Calculations on monoclinic Ir<sub>2</sub>PtNiSi<sub>4</sub> (space group Pm) (-2% (001) biaxial strain) with DFT (PBEsol) yield a density of states within about 0.2 eV of the Fermi level of 0.200 states/eV per atom, an energy relative to the unstrained cell of 13.42 meV/atom and a mean in-plane stress, positive in tension of -7.857 GPa.

Calculations on RuCoNi2Ge4 (space group Pm) with DFT (PBEsol) yield a shortest distance from Ge to its first shell of neighbours of 2.296 Å and a longest distance from Ge to its first shell of neighbours of 2.811 Å.

With DFT (PBEsol), we obtain for CsCl-type CuPd a density of 10.87 g/cm³, a mean distance to the nearest neighbour of 2.564 Å, a lattice constant a of 2.961 Å and a mean distance from the Pd site to its 8 nearest neighbours of 2.564 Å. As measured, it has a = 2.99 Å (CsCl type).

With CHGNet 0.3.0 (machine-learned potential), we obtain for Ruddlesden–Popper KLaTiO<sub>4</sub> (-2% (001) biaxial strain) an energy relative to the unstrained cell of 5.572 meV/atom and a mean in-plane stress, positive in tension of -2.873 GPa.

Calculations on AgCuAl2 (space group P4mm) (-3% uniaxial strain along [100]) with DFT (PBEsol) (remark: doubtful) yield an energy relative to the unstrained cell of 4.704 meV/atom.

With DFT (r2SCAN), we obtain for monoclinic YScIn<sub>2</sub>N<sub>4</sub> (space group Cm) (-2% (100) biaxial strain) a volume of 12.5 Å³/atom.

Calculations on orthorhombic NbWSi<sub>4</sub> (space group F222) with PET-MAD-S 1.6 (machine-learned potential) (remark: without LO-TO splitting) yield a highest zone-center phonon of 431 cm-1.

With DFT (LDA), we obtain for trigonal AlYO<sub>3</sub> (space group P3m1) a density of 4.773 g/cm³, a mean distance to the nearest neighbour of 1.959 Å, a lattice constant a of 3.300 Å, a lattice constant c of 6.044 Å and a mean distance from the Al site to its 7 nearest neighbours of 2.267 Å. Experimentally, AlYO3 (perovskite, Pnma) has a density of 5.35 g/cm³ (from unit-cell volume).

Calculations on rhombohedral Hf<sub>2</sub>ZrV<sub>2</sub>S<sub>10</sub> (space group R3m) with DFT (PBE) (remark: doubtful: the average over energy may be far from the value at the Fermi level itself, and can even change the other way) yield a density of states within about 0.4 eV of the Fermi level of 0.362 states/eV per atom.

With DFT (PBEsol), we obtain for tetragonal Fe<sub>6</sub>PtNi (space group P4/mmm) (-1.5% uniaxial deformation along [110]) a mean transverse strain of 0.639 %.

Calculations on ilmenite-type NaNbO3 (space group R-3) with WC (remark: doubtful: it includes the strain energy of another functional's geometry) yield an energy relative to the R3c structure of 1.76 meV/atom.

Calculations on trigonal ordered In<sub>0.25</sub>Ga<sub>0.75</sub>N (space group P3m1) with PET-OMat-S+D3(BJ) (machine-learned potential) yield a formation energy of -0.42 eV/atom.

With AM05, we obtain for cubic CsLiCrO<sub>4</sub> (space group F-43m) (remark: without LO-TO splitting) a highest zone-center phonon of 951 cm-1.

Calculations on trigonal ordered MoS<sub>0.25</sub>Se<sub>1.25</sub>Te<sub>0.5</sub> (space group P3m1) (under biaxial strain of +1.6% in the (0001) plane, other dimensions fixed) with PBE+D3(BJ) yield a calculated band gap of 0.28 eV.

With MS2, we obtain for orthorhombic TiMoSi<sub>4</sub> (space group Amm2) a density of states within about 0.2 eV of the Fermi level of 0.537 states/eV per atom.

With DFT (PBE), we obtain for a sheet of Hf2Zr2Se3S5 an electron effective mass of 0.41 m_e.